[rev-vdW-DF2] CHCCHCC adsorbed on Mo(110): shortest C–Mo bond length between adsorbate and surface = 2.10 angstrom, max. C-C bond length (adsorbate) = 1.47 angstrom, adsorbate C–H bond length = 1.10 angstrom